TiSi5O12 (space group C2) by r²SCAN → calculated density 2.63 g/cm3, energy above the convex hull of competing phases 32 meV atom⁻¹, E_coh 6.49 eV/atom
NaTaS2 (space group P63/mmc) by r²SCAN → calculated density 6.30 g/cm3, energy above the convex hull of competing phases -35 meV atom⁻¹, E_coh 5.11 eV/atom
LiNb7O12 (space group P21/c) by r²SCAN → calculated density 5.58 g/cm3, energy above the convex hull of competing phases 63 meV atom⁻¹, E_coh 6.62 eV/atom
CdHg3K8Te4 (space group Pm-3m) by r²SCAN+rVV10 → calculated density 4.62 g/cm3, E_coh 2.17 eV/atom
HfO4Rb2 (space group C2/c) by r²SCAN → calculated density 5.48 g/cm3, energy above the convex hull of competing phases 24 meV atom⁻¹, E_coh 5.08 eV/atom
Pt (platinum) (space group P63/mmc) by LDA → calculated density 21.89 g/cm3, energy above the convex hull of competing phases 33 meV atom⁻¹, electronic DOS g(EF) 1.83 per eV per atom [measured: Pt (cubic, Fm-3m): density = 21450 kg/m³, or 21.45 g/cm³ (293 K)]
Nb2O5 (niobium pentoxide) (space group Pnma) by r²SCAN → calculated density 4.51 g/cm3, E_coh 6.72 eV/atom [measured: Nb2O5 (phase not stated): density = 4.46 g/cm³, cohesive energy = 6.85 eV per atom (atomization enthalpy at 298 K, from measured heats, thermochemical cycle)]
O6RbTaTe (space group P2/c) by r²SCAN → calculated density 5.98 g/cm3, energy above the convex hull of competing phases -82 meV atom⁻¹, E_coh 5.26 eV/atom
GdLi2Nb20O32Sc (space group P1) by r²SCAN → calculated density 5.90 g/cm3, energy above the convex hull of competing phases 107 meV atom⁻¹, E_coh 6.68 eV/atom
Fe5Pd3Rh2 (space group C2/m) by r²SCAN → calculated density 9.79 g/cm3, energy above the convex hull of competing phases 52 meV atom⁻¹, E_coh 4.79 eV/atom, electronic DOS g(EF) 0.51 per eV per atom
Ni8Si (space group I4/mmm) by r²SCAN → calculated density 8.77 g/cm3, energy above the convex hull of competing phases 27 meV atom⁻¹, E_coh 4.82 eV/atom, electronic DOS g(EF) 0.82 per eV per atom
neodymium orthoferrite perovskite by r²SCAN+U → calculated density 6.90 g/cm3, energy above the convex hull of competing phases -37 meV atom⁻¹ [measured: density = 7.01 g/cm³ (orthorhombic)]